Ti2NbCo6Pt3 (Pm, monoclinic), Cu dopant on a Pt site (Cu_Pt) (next to 8 Co, 2 Nb and 2 Ti), substituted fraction x = 1/6 | SOGGA11 | density of states within about 0.4 eV of the Fermi level 0.972 states/eV per atom | spin polarisation near the Fermi level -23.05 % | net spin moment of the cell 5.183 μB | largest spin moment on one atom 0.712 μB
Pd6In3Sn5 (Cm, monoclinic) | OFR2 | density of states within about 0.4 eV of the Fermi level 0.373 states/eV per atom
Tl2CuNiF6 (P4/mmm, tetragonal), neutral missing F atom (v_F) (next to 1 Cu and 1 Ni), 30 atoms per supercell | r2SCAN+rVV10 (remark: not the ground state) | density of states within about 0.4 eV of the Fermi level 0.119 states/eV per atom | spin polarisation near the Fermi level -96.98 % | net spin moment of the cell 8 μB | largest spin moment on one atom 1.755 μB
Ti8C5 (R-3m), Br substituting for C (site 2 of 3), 1 in 10 | r2SCAN | density of states within about 0.4 eV of the Fermi level 0.465 states/eV per atom
Sc2ZnAl3 (P63/mmc), Sn substituting for Zn, 1 in 6 | SG4 | density of states within about 0.4 eV of the Fermi level 0.662 states/eV per atom
HfPd (Cmcm, orthorhombic), Pt dopant on a Pd site (Pt_Pd), substituted fraction x = 1/12 | BEEF-vdW | density of states within about 0.4 eV of the Fermi level 0.730 states/eV per atom
Ag2TeSe4 (Pbam, orthorhombic) | PBEsol | density of states within about 0.4 eV of the Fermi level 0.416 states/eV per atom
Sc4Zr5 (I4/mmm, tetragonal) | vdW-DF3-opt1 | density of states within about 0.4 eV of the Fermi level 1.373 states/eV per atom
Y2CoZn (Fm-3m, cubic), Cu dopant on a Co site (Cu_Co), substituted fraction x = 1/8 | r2SCAN+rVV10 | density of states within about 0.4 eV of the Fermi level 0.653 states/eV per atom
NbCo4Ag (F-43m), neutral Co-on-Ag antisite, 24-atom cell | r2SCAN | density of states within about 0.4 eV of the Fermi level 0.999 states/eV per atom | spin polarisation near the Fermi level -50.70 % | net spin moment of the cell 24.97 μB | largest spin moment on one atom 1.831 μB
Zn3InFeO6 (R3m), neutral O vacancy (site 4 of 6), 33-atom cell | PBEsol (remark: not the ground state) | density of states within about 0.4 eV of the Fermi level 0.246 states/eV per atom | spin polarisation near the Fermi level -56.62 % | net spin moment of the cell 8.37 μB | largest spin moment on one atom 2.561 μB
Sc2FeCo3 (R-3m, rhombohedral) | rVV10 | density of states within about 0.4 eV of the Fermi level 1.046 states/eV per atom | spin polarisation near the Fermi level -30.43 % | largest spin moment on one atom 2.097 μB